DFT results

At the DD-RSH-CAM level, interstitial Ta in Al7BN8 (Cm) (an ordered alloy) shows a distance from the Ta atom to its nearest neighbour, N (charge +5) of 1.84 Å, a distance from the Ta atom to its nearest neighbour, B (charge 0) of 1.93 Å, a distance from the Ta atom to its nearest neighbour, B (charge -1) of 1.91 Å and a distance from the Ta atom to its nearest neighbour, B (charge -2) of 1.95 Å.